With r²SCAN+D3(BJ)-ATM+SOC, we obtain for a two-dimensional crystal of HfTaSnSe6 (Cm) (1L nanosheet) (remark: doubtful: it includes the strain energy of another functional's geometry) a heat of formation of -0.87 eV atom⁻¹.